First-principles data

crystal & symmetry & system & functional & root-mean-square displacement of H along one axis at 298 K by PBEsol [Å] \\
\hline
LiPtH$_2$ & No. 123 & element: H & PBEsol, harmonic & 0.185 \\